Calculated properties

Ge(100)-p(2×2) (clean, buckled dimers), O atom (in OH; bonded to H, and to Ge of the surface) of the adsorbed product of the step H2O → OH* + H* (H2O dissociates at a bond to H), surface coverage 0.78 nm⁻² by HSE06 ΔSCF on r2SCAN+rVV10 geometries (remark: the product may have lower forms) -> binding energy E_b of the oxygen 1s level with respect to the vacuum level of the surface without adsorbates (calibrated to one measured line) 536.00 eV